Computed values

## WTeSe, atomically thin sheet
SCAN results
remark: doubtful
ionization energy: 4.75 eV

## WMoS4, sheet, +1% uniaxial strain along a shortest lattice vector
PBEsol results
ionization energy: 5.84 eV